{"compound": "amorphous In-Ga oxide (In:Ga = 1:2)", "system": "O atom (bonded to 1 In and 2 Ga; 2.43 Å from the defect) at an O vacancy holding one H (charge +1; as H on metal; the missing O was bonded to 2 In and 2 Ga; nearest metals Ga at 1.9 Å, In at 2.1 Å, In at 2.3 Å, Ga at 2.5 Å and Ga at 3.7 Å)", "method": "HSE06 on r²SCAN geometries", "remark": "such values missed their lab check; a learned potential made the glass; the structure isn't a minimum in HSE06", "C_Q(¹⁷O) [MHz]": 5.29}
{"compound": "amorphous InGaZnO4", "system": "O atom (neighbours Zn at 1.98 Å (which has 5 O), Zn at 1.99 Å (5 O), In at 2.09 Å (6 O), In at 2.40 Å (5 O); 2.6 Å from the defect) at an O vacancy holding one H (charge -1; as H on metal; the missing O was bonded to 1 In and 2 Ga; nearest metals Ga at 1.7 Å, Ga at 1.8 Å, In at 2.4 Å, Zn at 2.8 Å and Zn at 3.2 Å)", "method": "r²SCAN", "remark": "such values missed their lab check; a learned potential made the glass; metals trap two of the electrons, and in HSE06 such forms are almost never as stable as charge +1", "C_Q(¹⁷O) [MHz]": 2.29, "EFG tensor asymmetry": 0.78}
{"compound": "amorphous In-Ga mixed oxide with a molar In-to-Ga ratio of 2:1", "system": "O atom (bonded to 3 In and 1 Ga; 2.75 Å from the defect) at an O vacancy holding two H (charge 0; as two H on metals; the missing O was bonded to 4 In; nearest metals In at 2.2 Å, In at 2.2 Å, In at 2.3 Å, In at 2.4 Å and Ga at 3.7 Å)", "method": "r²SCAN", "remark": "such values missed their lab check; a learned potential made the glass", "C_Q(¹⁷O) [MHz]": -2.69, "EFG tensor asymmetry": 0.53}
{"compound": "amorphous Ga-Zn mixed oxide with a molar Ga-to-Zn ratio of 1:1", "system": "O atom (bonded to 1 Ga and 2 Zn; 3.56 Å from the defect) at interstitial H (charge -1; as H on metal; nearest metals Zn at 1.6 Å, Ga at 2.1 Å, Ga at 2.4 Å, Zn at 3.0 Å and Zn at 3.1 Å)", "method": "HSE06 on r²SCAN geometries", "remark": "such values missed their lab check; a learned potential made the glass; usually not the lowest form at this charge", "C_Q(¹⁷O) [MHz]": 5.15}
{"compound": "amorphous 2:3:1 indium-gallium-zinc oxide", "system": "O atom (bonded to 1 In and 2 Ga; 2.97 Å from the defect) at an O vacancy holding two H (charge +2; as one H on metal and a hydroxyl; the missing O was bonded to 1 In and 2 Ga; nearest metals Ga at 1.8 Å, In at 2.2 Å, Ga at 2.5 Å, Ga at 3.4 Å and Ga at 3.8 Å)", "method": "HSE06 on r²SCAN geometries", "remark": "such values missed their lab check; a learned potential made the glass", "C_Q(¹⁷O) [MHz]": 4.47}
{"compound": "amorphous In-Ga mixed oxide with a molar In-to-Ga ratio of 1:5", "system": "O atom (bonded to 1 In and 2 Ga; 2.86 Å from the defect) at an O vacancy holding two H (charge 0; as two H on metals; the missing O was bonded to 1 In and 2 Ga; nearest metals Ga at 1.6 Å, Ga at 2.1 Å, In at 2.4 Å, Ga at 3.2 Å and Ga at 3.6 Å)", "method": "LAK on r²SCAN geometries", "remark": "such values missed their lab check; a learned potential made the glass", "C_Q(¹⁷O) [MHz]": 4.86}
{"compound": "amorphous In-Zn mixed oxide with a molar In-to-Zn ratio of 1:2", "system": "O atom (bonded to 1 In and 4 Zn at 1.94 to 2.26 Å), defect-free quenched configuration #5", "method": "HSE06 on r²SCAN geometries", "remark": "such values missed their lab check; a learned potential made the glass", "C_Q(¹⁷O) [MHz]": -1.54}
{"compound": "amorphous Ga-Zn mixed oxide with a molar Ga-to-Zn ratio of 5:1", "system": "O atom (bonded to 3 Ga; 3.42 Å from the defect) at an O vacancy holding one H (charge -1; as H on metal; the missing O was bonded to 3 Ga; nearest metals Ga at 1.8 Å, Ga at 1.8 Å, Ga at 1.9 Å, Zn at 3.6 Å and Ga at 3.6 Å)", "method": "HSE06 on r²SCAN geometries", "remark": "such values missed their lab check; a learned potential made the glass; metals trap two of the electrons", "C_Q(¹⁷O) [MHz]": 5.99}
{"compound": "amorphous 3:1:1 indium-gallium-zinc oxide", "system": "O atom (bonded to 2 In and 1 Ga; 3.55 Å from the defect) at an O vacancy with one H 4.0 Å away (charge -1; as H on metal; the missing O was bonded to 2 In and 2 Zn; the metals nearest to the vacant site are Ga at 1.6 Å, In at 1.6 Å, Zn at 2.1 Å, Ga at 3.2 Å and Zn at 3.4 Å)", "method": "LAK on r²SCAN geometries", "remark": "such values missed their lab check; a learned potential made the glass; it may ionize in a larger cell; metals trap two of the electrons, and in HSE06 such forms are almost never as stable as charge +1", "C_Q(¹⁷O) [MHz]": 4.98}
{"compound": "amorphous 3:2:1 indium-gallium-zinc oxide", "system": "O atom (bonded to 2 In and 2 Zn; 3.43 Å from the defect) at an O vacancy (charge +2; the missing O was bonded to 1 In, 2 Ga and 1 Zn; nearest metals Zn at 2.4 Å, Ga at 2.5 Å, In at 2.8 Å, Ga at 2.9 Å and Ga at 3.5 Å)", "method": "HSE06 on r²SCAN geometries", "remark": "such values missed their lab check; a learned potential made the glass; the sign means little, as η is near 1", "C_Q(¹⁷O) [MHz]": 3.19}
{"compound": "amorphous Ga-Zn oxide (Ga:Zn = 2:1)", "system": "O atom (of a hydroxyl; neighbours Ga at 1.86 Å (which has 4 O), Ga at 2.00 Å (5 O); H at 0.979 Å; 0.98 Å from the defect) at interstitial H (charge -1; as a hydroxyl; nearest metals Ga at 2.4 Å, Ga at 2.6 Å, Ga at 2.9 Å, Zn at 3.0 Å and Ga at 3.1 Å)", "method": "r²SCAN", "remark": "such values missed their lab check; a learned potential made the glass; metals trap two of the electrons", "C_Q(¹⁷O) [MHz]": 7.59, "EFG tensor asymmetry": 0.64}
{"compound": "amorphous 1:3:6 indium-gallium-zinc oxide", "system": "O atom (bonded to 1 Ga and 3 Zn; 2.96 Å from the defect) at interstitial H (charge -1; as H on metal; nearest metals Zn at 1.6 Å, In at 2.2 Å, Zn at 2.6 Å, Ga at 2.7 Å and Ga at 3.1 Å)", "method": "r²SCAN", "remark": "such values missed their lab check; a learned potential made the glass; usually not the lowest form at this charge; includes a lasting rearrangement of the glass", "C_Q(¹⁷O) [MHz]": 3.04, "EFG tensor asymmetry": 0.78}
{"compound": "amorphous 1:4:1 indium-gallium-zinc oxide", "system": "O atom (bonded to 3 Ga; 3.75 Å from the defect) at an O vacancy (charge 0; the missing O was bonded to 3 Ga; nearest metals Ga at 1.5 Å, Ga at 1.7 Å, Ga at 2.5 Å, Ga at 3.3 Å and Ga at 3.5 Å)", "method": "r²SCAN", "remark": "such values missed their lab check; a learned potential made the glass", "C_Q(¹⁷O) [MHz]": 6.28, "EFG tensor asymmetry": 0.18}
{"compound": "amorphous In-Zn oxide (In:Zn = 5:1)", "system": "O atom (bonded to 3 In; 3.54 Å from the defect) at an O vacancy (charge +2; the missing O was bonded to 4 In; nearest metals In at 2.3 Å, In at 2.7 Å, In at 2.7 Å, In at 2.8 Å and In at 3.4 Å)", "method": "r²SCAN", "remark": "such values missed their lab check; a learned potential made the glass", "C_Q(¹⁷O) [MHz]": 4.15, "EFG tensor asymmetry": 0.71}
{"compound": "amorphous In-Zn mixed oxide with a molar In-to-Zn ratio of 1:5", "system": "O atom (bonded to 1 In and 3 Zn; 2.81 Å from the defect) at an O vacancy (charge 0; the missing O was bonded to 2 In and 2 Zn; nearest metals In at 1.5 Å, Zn at 2.0 Å, In at 2.5 Å, Zn at 2.5 Å and Zn at 3.3 Å)", "method": "HSE06 on r²SCAN geometries", "remark": "such values missed their lab check; a learned potential made the glass; includes a lasting rearrangement of the glass", "C_Q(¹⁷O) [MHz]": 3.94}
{"compound": "amorphous Ga-Zn oxide (Ga:Zn = 1:2)", "system": "O atom (bonded to 1 Ga and 2 Zn; 2.88 Å from the defect) at an O vacancy with one H 2.1 Å away (charge +1; as H on metal; the missing O was bonded to 3 Ga; the metals nearest to the vacant site are Ga at 1.9 Å, Ga at 2.2 Å, Ga at 2.4 Å, Zn at 2.6 Å and Zn at 2.7 Å)", "method": "r²SCAN", "remark": "such values missed their lab check; a learned potential made the glass", "C_Q(¹⁷O) [MHz]": 4.63, "EFG tensor asymmetry": 0.78}
{"compound": "amorphous Ga-Zn mixed oxide with a molar Ga-to-Zn ratio of 1:5", "system": "O atom (bonded to 4 Zn at 1.87 to 2.02 Å) (the lower in coupling of 2 such), defect-free quenched configuration #6", "method": "r²SCAN", "remark": "such values missed their lab check; a learned potential made the glass; the sign means little, as η is near 1", "C_Q(¹⁷O) [MHz]": 2.35, "EFG tensor asymmetry": 0.98}
{"compound": "amorphous 2:1:3 indium-gallium-zinc oxide", "system": "O atom (bonded to 4 In; to 3 In without the defect; 3.20 Å from the defect) at an O vacancy (charge 0; the missing O was bonded to 3 In and 1 Zn; nearest metals In at 1.7 Å, Zn at 1.9 Å, In at 2.5 Å, In at 2.6 Å and In at 3.2 Å)", "method": "LAK on r²SCAN geometries", "remark": "such values missed their lab check; a learned potential made the glass; includes a lasting rearrangement of the glass", "C_Q(¹⁷O) [MHz]": -2.22}